Calculated properties

IrNi3Ge2Si2 (Pm), uniaxial strain ε = +1.2% along [001] / r2SCAN meta-GGA / density of states within about 0.2 eV of the Fermi energy: 0.269 states/eV per atom / E_strained − E_unstrained: 1.026 meV per atom / uniaxial stress (+ tensile, − compressive): 2.020 GPa
TiNb5NiPt (Pmm2), (100) in-plane biaxial strain of -0.75% / HISS+SOC / density of states within about 0.2 eV of the Fermi energy: 0.521 states/eV per atom
AgCu5 (P-62m) / HISS / density of states within about 0.2 eV of the Fermi energy: 0.227 states/eV per atom
Ga2Se2Te (R3m), constrained to the Sb2Se2Te lattice / rVV10 / density of states within about 0.2 eV of the Fermi energy: 0.507 states/eV per atom
AuInSe2 (R-3m) / DFT-LDA / density of states within about 0.2 eV of the Fermi energy: 0.099 states/eV per atom
Ge (Im-3m) / HSE06 hybrid DFT / density of states within about 0.2 eV of the Fermi energy: 0.443 states/eV per atom / average electron speed at the Fermi level: 17.74 10⁵ m/s
In2BiS (P4/mmm) / HSE06 hybrid DFT / density of states within about 0.2 eV of the Fermi energy: 0.290 states/eV per atom / average electron speed at the Fermi level: 10.95 10⁵ m/s
MoRu2 (C2/m) / r2SCAN+rVV10 / density of states within about 0.2 eV of the Fermi energy: 0.786 states/eV per atom
Ba2IrO4 (I4/mmm) / r2SCAN+SOC / density of states within about 0.2 eV of the Fermi energy: 0.438 states/eV per atom
Co3Rh5 (P4/mmm), constrained to the Co3Pd5 lattice / TASK / density of states within about 0.2 eV of the Fermi energy: 0.961 states/eV per atom / spin polarization P close to the Fermi level: -50.56 % / largest atomic spin magnetic moment: 2.269 μ_B
HgTe (P63/mmc), at 1 GPa / DFT (PBEsol) / density of states within about 0.2 eV of the Fermi energy: 0.510 states/eV per atom
MgLa3N (Pmmm), (010)-plane biaxial strain: -3%, cell clamped out of plane / r2SCAN meta-GGA / density of states within about 0.2 eV of the Fermi energy: 0.944 states/eV per atom / E_strained − E_unstrained: 15.03 meV per atom / mean in-plane stress (negative in compression): -2.960 GPa